Calculated properties

Q: What does LDA give for distrontium germanide (Sr2Ge) in Fm-3m, No. 225 (-1.5% uniaxial strain parallel to [111])?
A: The energy relative to the unstrained cell is 1.090 meV/atom and the uniaxial stress, positive in tension is -0.572 GPa.

Task: estimate the LDA result for ordered Ta0.5Nb0.5CoGe in P-4m2, No. 115.
Answer: mean electronic relative permittivity 20.94 and long-wavelength refractive index (mean over directions) 4.576

Task: estimate the PBEsol result for barium aluminum molybdenum oxide (Ba3Al2MoO9) in P-3m1, No. 164 (pressure: 6 GPa).
Answer: theoretical smallest direct gap 1.671 eV

Q: What does EAM (force field) give for the Pt-Ag-Cu compound Pt3Ag2Cu in P-3m1, No. 164 (uniaxially strained by +2% along [11-20], zero transverse strain) (remark: without LO-TO splitting)?
A: The highest zone-center phonon frequency is 229 cm-1.

Q: What does PET-MAD-S 1.6+D3(BJ) (machine-learned potential) give for Fr6H2Br3Cl in Cm?
A: The volume is 41 Å³/atom.

Task: estimate the PBEsol result for ordered Mg0.25Cd0.75Se0.5S0.5 in Cmm2, No. 35 (remark: doubtful).
Answer: mean electronic relative permittivity 6.210 and long-wavelength refractive index (mean over directions) 2.492

Task: estimate the PBEsol result for tantalum pentoxide (Ta2O5) in Cmmm, No. 65 (pressure: 1.5 GPa).
Answer: bulk modulus 237 GPa

Q: What does r2SCAN+SOC give for K2ThPbSeS3 in Pm, No. 6?
A: The theoretical band gap is 2.2 eV.

Task: estimate the optB88-vdW result for rock salt indium nitride (+1.5% uniaxial strain parallel to [110]).
Answer: lowest optical phonon at the zone centre (negative if imaginary) 233.8 cm⁻¹

Q: What does r²SCAN give for TiCo2ZnGe2 in P-3m1 (on the lattice of ScCo2ZnGe2)?
A: The resistivity times mean free path, ρλ (along c) is 13.74 10⁻¹⁶ Ω m².

Task: estimate the r²SCAN result for MgHg3S2Te2 in Pm (+1.6% biaxial strain in the (001) plane).
Answer: volume 30 Å³/atom

Q: What does r2SCAN0 give for InGa2AlSb4 in I-4?
A: The theoretical smallest direct gap is 1.716 eV.